Simulation summary

Au3Ta4ZnZr4 (I4mm) was studied in SOGGA, where its calculated bandgap energy equals 0.00 eV. Within DFT-PBEsol, AsBa2I (R3m) is found to have an enthalpy of formation of -1.55 eV atom⁻¹. AuInS2 (R-3m) was studied in DFT-PBEsol, where its lowest zone-centre optic mode frequency (negative when imaginary) equals 63.15 cm-1. Within DFT-r2SCAN, Ta4RhCu (Cmmm) is found to have a calculated bandgap energy of 0.00 eV. Within DFT-PBEsol, NbPt3 (P4/mmm) is found to have a crystal density of 18.22 g/cm^3, a mean nearest-neighbour (NN) spacing of 2.774 angstrom, a cell length a of 2.781 angstrom, a lattice parameter c of 7.992 angstrom and a ⟨d⟩ from the Nb site to its 12 NNs of 2.774 angstrom. C5Zr4 (I4/m) was studied in DFT-PBEsol, where its density of states within about 0.2 eV of the Fermi energy equals 0.435 states/eV per atom, its arithmetic mean of the Voigt and Reuss shear moduli equals 83.72 GPa, its aggregate Young's modulus Y (VRH) equals 216.7 GPa, its stiffness matrix element C11 equals 274.1 GPa, its stiffness matrix element C12 equals 108.8 GPa and its stiffness matrix element C13 equals 113.2 GPa. CdCu4Sc (F-43m) (-1.2% biaxial strain in the (110) plane) was studied in DFT-r2SCAN (remark: without LO-TO splitting), where its top zone-centre optical mode equals 315 cm-1. BaSr2CdTe4 (Cmmm) was studied in MN15-L, where its calculated bandgap energy equals 1.50 eV.